Simulation summary

At the r2SCAN meta-GGA level, a free-standing [2-1-10] NW (diameter 1.86 nm) of tungsten monocarbide (WC) [P-6m2] (W<sub>38</sub>C<sub>38</sub> per period, 76 atoms in total) (remark: magnetic here, unlike the bulk, perhaps spuriously) shows a mean change in bond length on relaxing from the ideal cut of -1.3 % and a largest distance between nuclei across the wire of 17.5 Å.